Calculated properties

[r²SCAN+SOC] TiTaC2 [Pmmn], +0.8% uniaxial strain along [100]: average volume per atom = 10.7 A^3/atom